Calculations on SnSe5 (C2/m, #12) with r2SCAN+rVV10 yield a mass per unit volume of 5.61 g cm⁻³, a decomposition energy ΔEd (compound minus competing phases) of 102 meV per atom and an E_coh of 2.95 eV per atom.